Calculated properties

Calculations on dissociation of adsorbed OH into H and O on the mixed Al/Rh-terminated (110) surface of RhAl at a precoverage of 8.9 O per nm² (slab cell with a surface area of 1.01 nm²) with optB88-vdW//rev-vdW-DF2 (remark: not checked against measurements; the surface itself rearranges; the layer rearranges into a higher form than its reference, and a lower one may exist; may include a further rebuilding of the surface) yield a reaction energy with each species adsorbed separately of 0.22 eV.
With hybrid DFT (HSE06), we obtain for W on Ga's site with added H near the interface of amorphous SiO$_2$ on amorphous InGaZnO$_4$ (model 2) (1.8 Å into the a-InGaZnO$_4$ from interface 1) (remark: one site in one model; shallow levels aren't counted; the passivant doesn't stay bonded at the defect; includes a wider rearrangement of the stack) a Fermi-level-independent charge state in the band gap of amorphous InGaZnO$_4$ of 4 e.
Calculations on cleavage of Si-C in SiF$_3$-CH$_2$SiH$_3$ by 2 HF (aq), cluster model of SiC or SiCO (associative mechanism, 3 additional explicit waters, preformed etchant complex at 1 mol/L) with ωB97M-V/SMD//B3LYP-D4 (remark: this method missed its lab check) yield a ΔE‡_elec(gas) contribution to ΔG‡ (25 °C) of 109.2 kJ mol⁻¹, an implicit-solvent correction to the activation free energy at 25 °C of -31.5 kJ mol⁻¹, a ΔZPVE term in ΔG‡ (25 °C) of 5.0 kJ mol⁻¹, a thermal enthalpy contribution to the Gibbs free energy of activation at 25 °C of -1.1 kJ mol⁻¹ and an entropic component of the activation free energy (−TΔS, 25 °C) of 58.3 kJ mol⁻¹.
Calculations on a W atom (bonded to 4 N, and to Mo of the surface) of intact adsorbed W(NtBu)2(NMe2)2 on pristine molybdenum (110) substrate (surface coverage 0.65 nm⁻²) with r2SCAN ΔSCF on r2SCAN+rVV10 geometries (remark: not checked against measurements; partly dissociated, with a bond stretched by over 18%; at best metastable, as a reacted form is lower; less sure for a transition metal in a compound) yield a core-level W 4f7/2 binding-energy shift (relative to W bonded to 4 N in gaseous W(NtBu)2(NMe2)2, after adding the adsorbate-free surface's work function) of -1.58 eV, an initial-state part of the W 4f7/2 shift (relative to W bonded to 4 N in gaseous W(NtBu)2(NMe2)2, after adding the adsorbate-free surface's work function) of 1.08 eV and a final-state (screening) part of the W 4f7/2 shift (relative to W bonded to 4 N in gaseous W(NtBu)2(NMe2)2, after adding the adsorbate-free surface's work function) of -2.66 eV.
Calculations on carbon replacing tellurium (CTe) in BiSbTe$_3$ (P2/m) (ordered alloy structure, 1a position with a local environment of 4 Sb and 2 Bi at distances averaging 3.21 Å, growth conditions minimizing the defect formation energy, μ − μ(element) = 0 eV for C and -0.22 eV for Te) with r2SCAN+rVV10 with HSE06 band edges (remark: an unsure finite-size correction; not checked against measurements) yield an energy of formation for net charge -2 with the electron chemical potential at the VBM of 4.81 eV and an E$_{form}$ (E$_F$ at midgap) of 4.20 eV.
Calculations on a Ga atom (bonded to 4 O; 3.59 Å from the defect) at an O vacancy holding one H (charge +1; as H on metal; the missing O was bonded to 2 In, 1 Ga and 1 Zn; nearest metals Ga at 2.1 Å, In at 2.2 Å, Zn at 2.3 Å, In at 2.9 Å and Ga at 3.5 Å) in amorphous In-Ga-Zn-O (In:Ga:Zn = 2:3:1) with LAK on r2SCAN geometries (remark: such values missed their lab check; a learned potential made the glass) yield a ⁷¹Ga NMR quadrupolar coupling parameter C_Q of -15.4 MHz.
With a collision-limit estimate on CCSD(T)//PBE0-D3(BJ), we obtain for the gas-phase reaction [AlMe2(SMe)]2 → 2 AlMe2(SMe) (remark: not checked against measurements) a maximum possible log10 k∞ at 200 °C, k∞ in s⁻¹ of 1.5, a maximum possible log10 k∞ at 300 °C, k∞ in s⁻¹ of 4.8 and a maximum possible log10 k∞ at 400 °C, k∞ in s⁻¹ of 7.1.
Calculations on a Si atom (in Cl5Si2; bonded to 2 Cl and Si, and to 2 O of the surface) of the adsorbed product of the step O-H* + Si2Cl6 → O-Si(SiCl3)Cl2* + HCl (SiCl3 = trichlorosilyl) on hydroxylated β-Ga2O3(010), with 5.8 terminal OH and 5.8 bridging OH per nm² (coverage 0.73 per nm²) with r2SCAN ΔSCF on r2SCAN+rVV10 geometries (remark: its lab check passed, but had no case like this; the product may have lower forms) yield a binding energy E$_b$ of the silicon 2p3/2 level with respect to the vacuum level of the surface without adsorbates (calibrated to one measured line) of 107.34 eV.
Calculations on an interstitial fluorine atom (F$_\text{i}$) in Bi$_3$SbTe$_6$ (R$\bar{3}$m) (atomically ordered alloy, growth limit most favourable to defect formation, fluorine chemical potential of -3.34 eV measured from the element) with r2SCAN+rVV10 with HSE06 band edges (remark: a lower state may be missing; not checked against measurements) yield an energy of formation for net charge +1 with the electron chemical potential at the VBM of 1.16 eV, an energy of formation for net charge -1 with the electron chemical potential at the VBM of 1.25 eV and an E$_{form}$ (E$_F$ at midgap) of 0.90 eV.
With hybrid DFT (HSE06), we obtain for a boron–hydrogen defect pair (B$_\text{C}$–H$_\text{i}$) in cubic diamond (carbon) (overall spin moment 0 μB when the defect charge is 0, 1 μB when it is -1) (remark: the pair isn't bound at some charges; such values missed their lab check) a relaxation energy in charge state 0, from the equilibrium geometry of charge state -1 of 1.62 eV.
Calculations on a nitrogen–hydrogen defect pair (N$_\text{O}$–H$_\text{i}$) in alpha-quartz silica (P3$_2$21) (net magnetization 1 μB (q = -1), 0 μB (q = -2), metastable geometry for q = -2) with DD-r2SCAN (remark: one charge is never the lowest (negative U); the pair isn't bound at some charges; such values missed their lab check) yield a relaxation energy in charge state -1, from the equilibrium geometry of charge state -2 of 2.57 eV.
Calculations on mercury replacing germanium (HgGe) in rutile germanium dioxide (charge 0, spin 1, about D2h symmetry, nucleus: Ge with 6 O at 1.84 to 1.93 Å, 2.95 Å from the atom with the most spin, mean of 2 alike) with PBEsol on HSE06 geometries yield a C$_Q$(⁷³Ge) of -25.7 MHz and a spin-up minus spin-down electron count in the atom's Voronoi cell of -0.001 electrons.
With hybrid DFT (HSE06), we obtain for zirconium replacing magnesium (ZrMg) in magnesium oxide (charge 0, spin 1, about D4h symmetry, nucleus: Zr with 6 O at 2.21 to 2.28 Å, part of the defect and with the most spin) (remark: hardly checked against measurements for such a metal; much of the isotropic part may be the PAW potential's error; the isotropic part is numerically unsure by about 3 MHz; the orbital term is left out, and may be large; the isotropic part lacks core polarization) a smallest-magnitude principal value of the ⁹¹Zr hyperfine tensor of 97.9 MHz, a ⁹¹Zr hyperfine interaction tensor eigenvalue of second-largest magnitude of 129 MHz and an A(⁹¹Zr) principal value (largest in magnitude) of 129 MHz.
With CCSD(T)//ωB97X-D3(BJ), we obtain for the gas-phase ligand exchange SiF4 + Si(CH3)3(N(CH3)2) → SiF3N(CH3)2 + SiF(CH3)3 (remark: not checked against measurements) a 298 K reaction enthalpy of -26.5 kJ mol⁻¹.
With ωB97M-V/SMD//B3LYP-D4, we obtain for the hydrolysis of the Si–O bond of Si(CH$_3$)(OH)$_2$-OSiH$_3$ (a low-k organosilicate cluster model) in aqueous solution (no explicit water beyond the model, etchant concentration 1 mol·L⁻¹, associative mechanism) (remark: this method missed its lab check; the change with temperature is unreliable) a Δ‡G at 80 °C (greatest increase from the reactants or any preceding local minimum) of 156.4 kJ mol⁻¹, a log10 of the pseudo-first-order Eyring rate constant per bond in s⁻¹ at 80 °C in pure water of -10.3, a Δ‡G at 160 °C (greatest increase from the reactants or any preceding local minimum) of 164.7 kJ mol⁻¹ and a log10 of the pseudo-first-order Eyring rate constant per bond in s⁻¹ at 160 °C in pure water of -6.9.
With HSE06-D3(BJ), we obtain for the band of the antisymmetric N-H stretch of weakly hydrogen-bonded NH2 bonded to Si (3 modes per cell) at the reacting site before the step N-H* + RuCp2 → N-Ru(C5H5)* + CpH on β-Si3N4(0001) with 6.0 NH2 and 6.0 NH per nm² (1.5 nm² cell) an average interatomic distance in the bonds that stretch of 1.009 angstrom.
Calculations on a C atom (bonded to 3 H and C) of intact adsorbed EtNH2 on NiAl(110) (clean surface) (surface coverage 1.08 nm⁻²) with r2SCAN ΔSCF on r2SCAN+rVV10 geometries (remark: not checked against measurements) yield an initial-state part of the C 1s shift (relative to C bonded to 3 H and C in gaseous EtNH2, after adding the adsorbate-free surface's work function) of 1.74 eV.
With DFT (r2SCAN), we obtain for Zn$_2$SnO$_4$ (P$_{4122}$) with 6.25% of the Zn sites occupied by Ta (1.5×10²¹ cm⁻³) (neutral dopants periodically arranged on sites of symmetry 1 with 6-fold oxygen coordination, undoped lattice constants from r2SCAN, SOC omitted) (remark: not checked against measurements; its carriers are neither clearly free nor bound; the conduction band edge is ill-defined) a doping-induced shift of the lowest sublevel of the split conduction band edge (majority spin) of -0.772 eV, a fraction of the majority-spin conduction-band-edge spectral weight in the lowest of its split levels of 50 %, a 2nd-lowest majority-spin CBM sublevel shift (doped minus undoped) of 0.623 eV and a spectral weight of level 2 (second-lowest in energy) of the split conduction band edge, majority spin of 45 %.
With LAK with a full core hole on r2SCAN geometries, we obtain for an O atom (neighbours Zn at 1.83 Å (which has 3 O), Zn at 1.86 Å (4 O), Zn at 1.91 Å (4 O); 2.89 Å from the defect) at an O vacancy (charge +2; the missing O was bonded to 1 In, 1 Ga and 1 Zn; nearest metals Zn at 2.2 Å, Ga at 3.0 Å, Zn at 3.4 Å, In at 3.4 Å and Zn at 3.4 Å) in low-density amorphous structure of InGaZnO$_4$ at 5.24 grams per cubic centimetre (remark: such values missed their lab check; a learned potential made the glass; the structure isn't a minimum in HSE06; includes a lasting rearrangement of the glass) an O K-edge absorption onset shift relative to the same atom without the defect of -1.30 eV and an E$_{centroid}$(with defect) − E$_{centroid}$(without defect) for the same atom's O K-edge absorption of -0.07 eV.
With ωB97M-V/SMD//B3LYP-D4, we obtain for the breaking of the zinc–oxygen bond by aqueous HF$_2$⁻ in the Zn(OH)(H$_2$O)$_2$–OGa(OH)$_2$(H$_2$O) cluster model of indium, gallium, zinc or tin oxide (for example IGZO or ITO) (with 3 extra explicit water molecules and 1 M etchant, route where the new group first attaches to the metal) (remark: this method missed its lab check; includes the metal's uptake of water; the metal may hold too few waters; forms with a further bridge, which can be much lower, were left out) a G(reactant complex) − G(separated reactants) at 25 °C of -22.5 kJ mol⁻¹, a ΔG‡(TS1) vs. separated reactants (Zn–F formation, 25 °C) of -3.1 kJ mol⁻¹, a free energy of intermediate 1 (bond not yet cleaved, new ligand other than water bound to the metal) at 25 °C with respect to the separated reactants of -33.8 kJ mol⁻¹, a Gibbs free energy of TS2 (Zn–F bond formation) relative to the separated reactants at 25 °C of -18.0 kJ mol⁻¹ and a ΔG(IM2) relative to isolated reactants (bond unbroken, new metal-bound group other than H₂O, T = 25 °C) of -37.8 kJ mol⁻¹.
With HSE06-D3(BJ)//r2SCAN+rVV10, we obtain for the reaction Hf(SCH3)4* → Hf vacancy + Hf(SCH3)4(g) at a top Hf atom (originally bonded to 6 F; already out on the surface, 6.3 Å from its lattice site) on fluorinated ($\bar{1}$11) surface of monoclinic HfO$_2$ with 18.3 F atoms per nm² (on a reconstructed surface, cell area 1.31 nm²) (remark: not checked against measurements; includes a rearrangement of the surface; the surface has many rebuilt forms, and lower ones may exist; the surface is metastable, as it has a lower form) a desorption energy of the etching product of 3.95 eV.
Calculations on an O atom (bonded to 2 Ga and 1 Zn; 3.76 Å from the defect) at interstitial H (charge +1; as a hydroxyl; nearest metals Ga at 2.5 Å, Ga at 2.6 Å, Ga at 2.7 Å, Zn at 2.9 Å and Ga at 2.9 Å) in amorphous oxide of Ga and Zn in the atomic ratio 2:1 with HSE06 on r2SCAN geometries (remark: such values missed their lab check; a learned potential made the glass; includes a lasting rearrangement of the glass) yield a C_Q (e²qQ/h) of ¹⁷O of 5.53 MHz.
Calculations on a surface Ti atom (bonded to 5 O, and to C of the adsorbate; 0.8 Å below the adsorbate-free surface's top heavy atom) beside intact adsorbed CO on bare anatase-phase TiO$_2$ (101) substrate (surface coverage 0.86 nm⁻²) with r2SCAN ΔSCF on r2SCAN+rVV10 geometries (remark: less sure for a transition metal in a compound) yield a ΔBE(Ti 2p3/2) vs. the substrate peak of -0.02 eV, a Ti 2p3/2 initial-state shift vs. the substrate line of -0.25 eV and a core-hole screening contribution to the Ti 2p3/2 BE shift relative to the substrate signal of 0.23 eV.
With r2SCAN+rVV10, we obtain for bare GaAs(110) following bromine adsorption, 4.4 × 10¹⁴ cm⁻² Br added (1.35 nm² slab cell) (remark: a rebuilt layer, which a real surface needn't reach) a number of severed backbonds in the slab cell of 3.